Simulation summary

A surface Cu atom (bonded to 9 Cu, and to N of the adsorbate; 0.2 Å above the adsorbate-free surface's top heavy atom) beside intact adsorbed SiMe3(NH2) on clean (111) surface of copper (surface coverage 1.14 nm⁻²) was studied in r²SCAN+rVV10, where its lower end of the Cu–Cu bond-length range equals 2.54 Å, its maximum Cu–Cu bond length equals 2.62 Å and its d(Cu–N_ads) equals 2.12 Å.